Calculated properties

Crystal; Symmetry; System; Method; Remark; Result
W2SeS3; P-6m2; Vac_S, site 2g at 0 0 0.31; r2SCAN+rVV10 with HSE06 band edges; -; emission width at 300 K (hole capture at charge -1) 0.17 eV
CdSiAsP; I212121; (1 1 0) face, As-terminated, with CdSi beneath, from the bulk band edges; DFT (r2SCAN); -; ionization energy 5.3 eV
KTb2CuS4; Cmcm; (0 1 1) face, S-terminated, with K and Tb beneath and, on the other side, Cu-terminated, with S and S beneath; DFT (r2SCAN); -; "mean surface energy 0.64 J/m²; filled surface states above valence top 0.28 eV; mean tensile surface stress averaged over directions 0.2 N/m"
Mo0.762W0.238S2; P63/mmc; randomly mixed alloy; r2SCAN+rVV10; -; "mean nearest neighbour distances (W–S) 2.40 Å; mean nearest neighbour distances (Mo–S) 2.40 Å"
CsFe3(SeO3)2F6; P-3m1; (10-12) face, F-terminated, with O beneath; r2SCAN+U; -; "filled surface states above valence top 0.79 eV; empty surface states below conduction bottom 0.13 eV; tensile surface stress averaged over directions 0.5 N/m"
hafnon (HfSiO4); -; C_i; r2SCAN with HSE06 band edges; further charges may be stable; "unpaired electrons (charge +4) 0.00; unpaired electrons (charge +2) 0.00; unpaired electrons (charge 0) 0.00; unpaired electrons (charge -1) 1; unpaired electrons (charge -2) 0.00"
stannite Cu2CdGeTe4; -; Vac_Ge, in the growth that favours it most; r2SCAN+rVV10 with HSE06 band edges; further charges may be stable; formation energy with Fermi level at valence band top (charge -4) 5.35 eV
Al4CON2; I-42m; (1 0 1) face, terminated by half a layer of O, with Al beneath, from the bulk band edges; DFT (r2SCAN); -; electron affinity 3.0 eV
Bi4Te3Se3; Cm; -; r2SCAN+rVV10; -; "exfoliation energy 18.1 meV/Å²; exfoliation energy 57 meV/atom; layer step in vacuum level 0.23 eV"
PdCrO2 delafossite; -; -; DFT (r2SCAN); -; "nearest neighbours (Cr–O) 1.97 Å; nearest neighbours (Pd–O) 2.01 Å"
Ag2TeSeS2; Cc; (1 1 -1) face, terminated by 0.5 Ag (out of AgSe), with S beneath, from the bulk band edges; hybrid DFT (HSE06); -; electron affinity 3.9 eV
Ag2HgSiSe2S2; Fmm2; Vac_Se; DD-RSH-CAM; further charges may be stable; "transition level above valence band (+2/0) 0.63 eV; transition level below conduction band (+2/0) 0.72 eV"
MgNi2O4; I41/a; (110) surface, ending in Mg over O, from the bulk band edges; DFT (r2SCAN); -; electron affinity 4.0 eV
monoclinic RbAg3S2; C2/m, no. 12; Dy substituting for Ag, 4i site, fractional coordinates 0.4, 0, 0.35, growth regime where this defect forms most readily; r2SCAN with HSE06 band edges; further charges may be stable; "formation energy with Fermi level at valence band top (charge +2) 0.45 eV; formation energy with Fermi level at valence band top (charge +1) 1.51 eV; formation energy with Fermi level at valence band top (charge 0) 2.63 eV"
Sr4Bi2O9; P21/c; Vac_O, site 4e at 0.09 0.21 0.55, in equilibrium with the phases into which the crystal would decompose; r2SCAN with HSE06 band edges; -; formation energy with Fermi level in mid gap -0.16 eV
Ba2InGaO5; Imma; Ga_In; DD-RSH-CAM; further charges may be stable; "transition level above valence band (+2/0) 0.90 eV; transition level below conduction band (+2/0) 3.23 eV"